We ran DFT (LDA) on perovskite (BaTiO3)_8 containing 2 substitutional Pb at Ba positions (one quasi-random structure, cell and atomic positions fully optimized) (remark: not checked against measurements) and found that its energy relative to 0.75 perovskite BaTiO3 + 0.25 perovskite PbTiO3 is 9.2 meV per formula unit.